Computed values

formula, space group, system, theory, bulk modulus [GPa], experiment
NiBr2, "R-3m, No. 166", -, DFT (LDA), 34, bulk modulus 26.8 GPa
In6AlAs7, "Cm, No. 8", -, MACE-MPA-0 (machine-learned potential), 55, -
ordered Ba0.5Sr0.5F2, "P4/mmm, No. 123", -, DFT-PBEsol, 67, -
InN, -, at 3 GPa, PET-OMat-S (machine-learned potential), 135, "InN (wurtzite, P63mc): bulk modulus 125.5 GPa (fitted with unusually high pressure derivative 12.7, angle-dispersive X-ray diffraction)"
ordered In0.5Ga0.5S0.25Se0.75, "P3m1, No. 156", -, PET-MAD-S 1.6+D3(BJ) (machine-learned potential), 33, -
MnFe2Pd, "P-6m2, No. 187", -, MACE-MPA-0 (machine-learned potential), 129, -
Sc2GaN3, "P-3m1, No. 164", -, PET-OMat-S (machine-learned potential), 197, -
ZnSc2GeO6, "P-6m2, No. 187", -, MACE-MPA-0 (machine-learned potential), 134, -
In2CuSn, "P2_1/m, No. 11", -, PET-MAD-S 1.6 (machine-learned potential), 50, -
Pt, -, -, DFT-PBEsol, 285, bulk modulus 278.3 GPa (300 K)
NiRhCo2, "R-3m, No. 166", -, MACE-MPA-0 (machine-learned potential), 204, -
SrCdO2, "R-3m, No. 166", on the lattice of SrCaO2, DFT-PBE, 86, -
BN, "F-43m, No. 216", -, DFT-r2SCAN, 393, bulk modulus 369 GPa (cubic)
Hf4Zr3Mn, "Pmm2, No. 25", -, MACE-MPA-0 (machine-learned potential), 78, -
Ga5AlP4As2, "Cm, No. 8", -, GFN1-xTB (tight binding), 65, -
Ir3Ag2Cu, "P3m1, No. 156", -, PET-OMat-S (machine-learned potential), 188, -
2H-SnS2, P-3m1, -, optB88-vdW, 38, bulk modulus 27.9 GPa
L12 Pt3Ag, -, -, DFT-r2SCAN, 222, -
Sn3C3Si2, "P3m1, No. 156", -, PET-MAD-S 1.6 (machine-learned potential), 116, -
Ca2NiWO6, "Fm-3m, No. 225", -, MACE-MPA-0 (machine-learned potential), 161, -
β-NiZn, "Pm-3m, No. 221", -, MACE-MPA-0 (machine-learned potential), 139, -
La2NbVO8, "I-4, No. 82", -, SevenNet-0 (machine-learned potential), 112, -
Al2NP, "P3m1, No. 156", -, DFT-PBEsol, 117, -
YScAl2N4, "P2/m, No. 10", -, DFT (LDA), 226, -
RuNi5Cu, "P-6m2, No. 187", -, SevenNet-l3i5 (machine-learned potential), 188, -
ScAlN2, P4/mmm, on the lattice of ScGaN2, PET-OMAD-S (machine-learned potential), 185, -
CSiO4, "F-43m, No. 216", -, AM05, 172, -
half-Heusler TiNiGe, -, -, DFT-PBE, 145, -
K2WAgI6, "Fm-3m, No. 225", -, PET-MAD-S 1.6 (machine-learned potential), 24, -
HfZr2NbO8, "P-4m2, No. 115", -, SevenNet-0 (machine-learned potential), 158, -
RhRu2Ni, "P3m1, No. 156", -, PET-OMat-S (machine-learned potential), 250, -
MgAg2Sc, "Fm-3m, No. 225", -, DFT-r2SCAN, 80, -